Calculated properties

Formula  System  Functional  Remark  Isotropic hf interaction constant a of ⁶⁹Ga [MHz]  Axial hyperfine coupling constant b of ⁶⁹Ga (with A∥ = a + 2b) [MHz]
wurtzite GaN  In–Mg defect pair (InGa–MgGa), charge 0, spin 1/2, about C1 symmetry, nucleus: Ga with 4 N at 1.91 to 1.96 Å, 1.91 Å from the atom with the most spin, the highest in isotropic coupling's size of 3 such  HSE  may not be the lowest state of this charge; the cell is far too small for this state; sensitive to the k-mesh; the isotropic part lacks core polarization  -43.3  1.23
β-Ga<sub>2</sub>O<sub>3</sub>  substitutional W on the Ga site (WGa), charge +1, spin 1, on the Ga site with 6 O at a mean 2.00 Å, about C1 symmetry, nucleus: Ga with 6 O at 1.91 to 2.13 Å, 3.13 Å from the atom with the most spin  r²SCAN on HSE06 geometries  the isotropic part lacks core polarization; in a test radical the isotropic part was over 25% off the all-electron value  123  1.46